- CsRbSrSe2O8 in R3m: MACE-MPA-0 (machine-learned potential) (remark: doubtful: the cell and its end members may not have kept one structure) energy of mixing from Rb2SrSe2O8 and Cs2SrSe2O8 in the R-3m structure 3.184 meV/atom